Crystal & Case & Method & Remark & Result \\
\hline
8-formula-unit perovskite CaTiO$_{3}$ cell containing 1 In in place of Ti and 1 H on interstitial sites & most favorable arrangement found, cell and ions relaxed, space group P1, referred to pseudo-cubic axes a ≤ b ≤ c & r2SCAN+rVV10 & not checked against measurements; includes local shifts around the defects & mean polar displacement of Ti along a 0.013 Å; mean polar displacement of Ti along b 0.005 Å; mean polar displacement of Ti along c 0.095 Å \\
CaTiO$_{3}$ in the perovskite structure with 2 Na and 2 Ta substituting for Ca and Ti, respectively, per 8 f.u. & single stress-free SQS cell, P1, axes a$_{pc}$ ≤ b$_{pc}$ ≤ c$_{pc}$ & LDA & not checked against measurements; the perovskite cell's tilts and polarity may come from its cation order; includes local shifts around the defects & mean polar displacement of Ti along a 0.006 Å; mean polar displacement of Ti along b 0.014 Å; mean polar displacement of Ti along c 0.087 Å \\
BaTiO$_{3}$ in the perovskite structure with 1 La and 1 Ga substituting for Ba and Ti, respectively, per 8 f.u. & single SQS, zero stress, space group R3m, pseudocubic axes a ≤ b ≤ c & PBEsol & not checked against measurements; includes local shifts around the defects & mean polar displacement of Ti along a 0.071 Å; mean polar displacement of Ti along b 0.071 Å; mean polar displacement of Ti along c 0.071 Å \\
CaTiO$_{3}$ in the perovskite structure with 4 Bi and 4 Sc substituting for Ca and Ti, respectively, per 8 f.u. & unstressed Cc phase, one quasi-random configuration, a ≤ b ≤ c in the pseudocubic frame & PBEsol & not checked against measurements; the perovskite cell's tilts and polarity may come from its cation order; includes local shifts around the defects & mean polar displacement of Ti along a 0.113 Å; mean polar displacement of Ti along b 0.113 Å; mean polar displacement of Ti along c 0.163 Å \\
8-formula-unit SrTiO$_{3}$ perovskite supercell with 4 Ba substituted for Sr & one quasi-random cell, (110) film at 0% biaxial strain, space group Cc, pseudocubic axes a ≤ b & PBEsol & not checked against measurements; for one orientation of the dopants; omits the quantum motion that keeps real SrTiO3 non-polar; includes local shifts around the defects & mean polar displacement of Ti along a 0.077 Å; mean polar displacement of Ti along b 0.077 Å; mean polar displacement of Ti along c 0.077 Å \\
BaTiO$_{3}$ in the perovskite structure with 1 Na and 1 F substituting for Ba and O, respectively, per 8 f.u. & most stable configuration found, fully relaxed, monoclinic Cm, pseudocubic a ≤ b ≤ c & LDA & not checked against measurements; functionals give different space groups; includes local shifts around the defects & mean polar displacement of Ti along a 0.055 Å; mean polar displacement of Ti along b 0.055 Å; mean polar displacement of Ti along c 0.095 Å \\
superlattice of alternating (001) layers of perovskite BaTiO$_{3}$ and BaSnO$_{3}$ & 1 and 1 cation planes in turn, stress-free, space group Amm2, pseudocubic axes a ≤ b & LDA & not checked against measurements & mean polar displacement of Ti along a 0.121 Å; mean polar displacement of Ti along b 0.121 Å; mean polar displacement of Ti along c 0.000 Å; ionic polarization from formal charges 13.1 μC/cm² \\
SrTiO$_{3}$ in the perovskite structure with 2 Na and 2 Ta substituting for Sr and Ti, respectively, per 8 f.u. & single SQS, zero stress, space group Cm, pseudocubic a ≤ b ≤ c & LDA & not checked against measurements; omits the quantum motion that keeps real SrTiO3 non-polar; includes local shifts around the defects & mean polar displacement of Ti along a 0.066 Å; mean polar displacement of Ti along b 0.056 Å; mean polar displacement of Ti along c 0.056 Å \\
perovskite BaTiO3 with 1 La for Ba and 1 K for Ba in 8 formula units & lowest arrangement found, stress-free, space group Cm, pseudocubic axes a ≤ b ≤ c & r2SCAN+rVV10 & not checked against measurements; includes local shifts around the defects & mean polar displacement of Ti along a 0.088 Å; mean polar displacement of Ti along b 0.088 Å; mean polar displacement of Ti along c 0.101 Å \\
rutile TiO$_{2}$ codoped with 3 P_Ti and 1 Li_Ti per 16 f.u. & energetically most favorable arrangement found, stress-free (P1), referred to the ideal rutile cell with a ≤ b & r2SCAN+rVV10 & not checked against measurements; the rutile cell can't hold a distortion that may lower it; undoped rutile TiO2 comes out much too soft; includes local shifts around the defects & mean polar displacement of Ti along a 0.018 Å; mean polar displacement of Ti along b 0.059 Å; mean polar displacement of Ti along c 0.047 Å \\
a (110) superlattice of perovskite SrTiO3 and SrZrO3 & 2 and 2 cation planes in turn, stress-free, space group Pc, pseudocubic axes a ≤ b & PBEsol & not checked against measurements; omits the quantum motion that keeps real SrTiO3 non-polar & mean polar displacement of Ti along a 0.007 Å; mean polar displacement of Ti along b 0.007 Å; mean polar displacement of Ti along c 0.158 Å \\
8-formula-unit PbTiO$_{3}$ perovskite supercell with 1 Zr substituted for Ti & P4mm phase, no external stress, a ≤ b ≤ c in pseudocubic notation & LDA & not checked against measurements; functionals give different forms of the perovskite cell; includes local shifts around the defects & mean polar displacement of Ti along a 0.000 Å; mean polar displacement of Ti along b 0.000 Å; mean polar displacement of Ti along c 0.293 Å \\
K/Ta co-substituted Sr$_{5}$Ti$_{4}$O$_{13}$ (Ruddlesden-Popper phase, 1 K replacing Sr and 1 Ta replacing Ti in 2 f.u.) & lowest-energy ordering found, stress-free, space group C2, RP reference cell with a ≤ b & PBEsol & not checked against measurements; includes local shifts around the defects & mean polar displacement of Ti along a 0.000 Å; mean polar displacement of Ti along b 0.000 Å; mean polar displacement of Ti along c 0.041 Å \\
superlattice of alternating (110) layers of perovskite SrTiO$_{3}$ and SrHfO$_{3}$ & repeat unit of 3 then 1 cation layers, unstressed, symmetry P21, pseudocubic cell with b ≥ a & r2SCAN+rVV10 & not checked against measurements; omits the quantum motion that keeps real SrTiO3 non-polar & mean polar displacement of Ti along a 0.000 Å; mean polar displacement of Ti along b 0.000 Å; mean polar displacement of Ti along c 0.126 Å \\
a (101) superlattice of rutile TiO2 and ZrO2 & 1 and 3 cation planes in turn, stress-free, space group Pc, the ideal rutile cell's axes & LDA & not checked against measurements; undoped rutile TiO2 comes out much too soft & mean polar displacement of Ti along a 0.129 Å; mean polar displacement of Ti along b 0.000 Å; mean polar displacement of Ti along c 0.065 Å \\
rutile TiO2 with 2 La for Ti and 1 W for Ti in 16 formula units & lowest arrangement found, stress-free, space group P1, the ideal rutile cell's axes a ≤ b & r2SCAN+rVV10 & not checked against measurements; the rutile cell is partly reconstructed; the rutile cell can't hold a distortion that may lower it; undoped rutile TiO2 comes out much too soft; includes local shifts around the defects & mean polar displacement of Ti along a 0.135 Å; mean polar displacement of Ti along b 0.130 Å; mean polar displacement of Ti along c 0.139 Å \\
8-formula-unit PbTiO$_{3}$ perovskite supercell with 2 Zr substituted for Ti & single SQS, zero stress, space group P4mm, pseudocubic axes a ≤ b ≤ c & r2SCAN+rVV10 & not checked against measurements; functionals give different forms of the perovskite cell; includes local shifts around the defects & mean polar displacement of Ti along a 0.000 Å; mean polar displacement of Ti along b 0.000 Å; mean polar displacement of Ti along c 0.367 Å \\
Ruddlesden-Popper Ba4Ti3O10 & (001) film at +2% biaxial strain, space group Fmm2, the ideal Ruddlesden-Popper cell's axes a ≤ b & PBEsol & not checked against measurements & mean polar displacement of Ti along a 0.148 Å; mean polar displacement of Ti along b 0.148 Å; mean polar displacement of Ti along c 0.000 Å \\
superlattice of alternating (111) layers of perovskite SrTiO$_{3}$ and BaZrO$_{3}$ & alternating layers 2 and 2 cation planes thick, no external stress, P1 structure, pseudocubic setting with a ≤ b ≤ c & LDA & not checked against measurements; functionals disagree on how polar it is; omits the quantum motion that keeps real SrTiO3 non-polar & mean polar displacement of Ti along a 0.017 Å; mean polar displacement of Ti along b 0.000 Å; mean polar displacement of Ti along c 0.005 Å \\
anatase TiO2 with 1 Be for Ti and 1 W for Ti in 16 formula units & lowest arrangement found, stress-free, space group P1, the ideal anatase cell's axes a ≤ b & PBEsol & not checked against measurements; includes local shifts around the defects & mean polar displacement of Ti along a 0.008 Å; mean polar displacement of Ti along b 0.013 Å; mean polar displacement of Ti along c 0.010 Å \\